Relaxed structures from a DFT study of Cu on Zn's site next to Mg on Zn's site in ZnO (P63mc)

They can include metastable forms, forms that only their symmetry keeps from distorting, and reference structures, such as a clean host or a free molecule. Many lattices were held, and may come from another functional. Learned potentials proposed many of the starting structures, and made any amorphous part.

A supercell with the defect (1 Cu, 1 Mg, 70 O and 68 Zn atoms, charge +1, net moment 2 μB), relaxed in HSE06:
140
Lattice="0 11.2078 -5.2115 8.0885 -8.4059 -5.2115 -8.0885 -8.4059 -5.2115" pbc="T T T"
O 0.01 -9.33 -13.668
O -0.011 -3.734 -13.679
Zn -0.01 -7.473 -13.054
Zn -1.623 -4.661 -13.022
Zn 1.601 -4.634 -13.046
Zn -3.227 -1.875 -13.036
Zn -0.001 -1.866 -13.026
Zn 3.232 -1.863 -13.03
O -0.004 -13.075 -11.053
O -1.614 -10.26 -11.054
O 1.619 -10.268 -11.054
O 0.016 -7.46 -11.09
O 3.223 -7.462 -11.087
O -1.61 -4.674 -11.051
O 1.618 -4.68 -11.086
O -3.222 -1.879 -11.054
O 3.241 -1.867 -11.053
O -1.623 0.924 -11.054
O 1.624 0.931 -11.054
O 4.88 0.938 -11.053
O -3.232 -7.471 -11.044
O 0.009 -1.873 -11.05
O -4.89 0.901 -11.011
Cu -6.406 1.9 -10.483
Mg -0.046 -14.917 -10.426
Zn -1.619 -12.128 -10.434
Zn 1.604 -12.131 -10.426
Zn 0.004 -9.328 -10.432
Zn -1.608 -6.541 -10.429
Zn 1.619 -6.533 -10.414
Zn -3.229 -3.749 -10.422
Zn 0.006 -3.739 -10.421
Zn 3.23 -3.734 -10.427
Zn -4.84 -0.996 -10.414
Zn -1.607 -0.946 -10.418
Zn 1.622 -0.934 -10.417
Zn 4.852 -0.932 -10.42
Zn -3.211 1.862 -10.418
Zn 0.005 1.859 -10.423
Zn 3.24 1.863 -10.424
Zn 6.457 1.904 -10.422
O -6.458 1.876 -8.59
O -1.616 -12.144 -8.452
O 0.002 -9.336 -8.454
O 3.238 -9.335 -8.453
O -1.617 -6.543 -8.45
O 4.84 -6.533 -8.457
O -6.474 -3.734 -8.451
O 6.465 -3.723 -8.452
O -3.236 1.869 -8.45
O 6.477 1.874 -8.454
O -4.86 4.666 -8.456
O 1.616 -12.143 -8.447
O -3.239 -9.348 -8.429
O -4.862 -6.543 -8.428
O 1.613 -6.535 -8.448
O -3.236 -3.741 -8.442
O 0.001 -3.738 -8.445
O 3.227 -3.734 -8.45
O -4.851 -0.943 -8.445
O -1.617 -0.937 -8.439
O 1.618 -0.933 -8.437
O 4.854 -0.929 -8.444
O -0.002 1.864 -8.444
O 3.238 1.864 -8.445
O -1.623 4.673 -8.447
O 1.612 4.663 -8.444
O 4.849 4.666 -8.449
Zn -4.843 -10.292 -7.835
Zn -1.605 -10.279 -7.825
Zn 1.62 -10.273 -7.823
Zn 4.847 -10.276 -7.826
Zn -3.231 -7.473 -7.826
Zn -0.001 -7.474 -7.813
Zn 3.229 -7.47 -7.817
Zn -4.857 -4.664 -7.824
Zn -1.614 -4.674 -7.818
Zn 1.616 -4.669 -7.807
Zn 4.848 -4.663 -7.826
Zn -6.471 -1.875 -7.815
Zn -3.226 -1.878 -7.811
Zn 0.004 -1.871 -7.81
Zn 3.237 -1.867 -7.815
Zn 6.47 -1.859 -7.821
Zn -4.83 0.915 -7.838
Zn -1.612 0.929 -7.811
Zn 1.618 0.935 -7.811
Zn 4.852 0.936 -7.813
Zn -3.237 3.74 -7.817
Zn -0.007 3.731 -7.82
Zn 3.233 3.732 -7.818
Zn -1.623 6.539 -7.824
Zn 1.619 6.525 -7.827
O -6.533 -7.499 -5.802
O -3.26 -7.49 -5.84
O -0.013 -7.481 -5.837
O 3.226 -7.478 -5.841
O 6.463 -7.459 -5.843
O -4.871 -4.684 -5.841
O -1.626 -4.676 -5.836
O 1.611 -4.674 -5.828
O 4.853 -4.667 -5.844
O -3.239 -1.87 -5.833
O -0.001 -1.87 -5.824
O 3.236 -1.869 -5.831
O -1.626 0.933 -5.831
O 1.612 0.937 -5.825
O -3.236 3.748 -5.844
O -0.01 3.737 -5.838
O 3.237 3.732 -5.836
O 1.62 6.533 -5.844
O -1.597 6.571 -5.84
O 0.098 9.411 -5.802
Zn -4.851 -6.533 -5.213
Zn -1.627 -6.545 -5.215
Zn 1.607 -6.547 -5.212
Zn 4.833 -6.535 -5.218
Zn -3.247 -3.741 -5.216
Zn -0.008 -3.742 -5.208
Zn 3.234 -3.741 -5.214
Zn -4.854 -0.925 -5.219
Zn -1.621 -0.935 -5.208
Zn 1.621 -0.934 -5.217
Zn 4.854 -0.934 -5.209
Zn -3.244 1.877 -5.223
Zn -0.01 1.872 -5.206
Zn 3.236 1.867 -5.208
Zn -1.62 4.687 -5.219
Zn 1.614 4.656 -5.219
Zn 0.025 7.465 -5.211
O -3.239 -3.738 -3.237
O 0.001 -3.723 -3.214
O 3.237 -3.742 -3.226
O -1.609 -0.936 -3.215
O 1.633 -0.93 -3.215
O -0.008 1.872 -3.215
Zn 0.011 -1.858 -2.639
Zn -1.642 0.942 -2.611
Zn 1.608 0.943 -2.628
Zn -0.009 3.755 -2.608
